Calculations on monoclinic silver metasilicate (Ag2SiO3) [P21/c] with r2SCAN meta-GGA yield a total magnetic moment per atom of 0.0 μB per atom.

Calculations on tetragonal WOsAl [I4mm] with r2SCAN meta-GGA yield a total magnetic moment per atom of 0.0 μB per atom.

With r2SCAN meta-GGA, we obtain for tetragonal Hf2CoCuSn2 [I-42d] a total magnetic moment per atom of 0.0 μB per atom.

With r2SCAN meta-GGA, we obtain for tetragonal MgZnTiGeN4 [I-4] a total magnetic moment per atom of 0.0 μB per atom.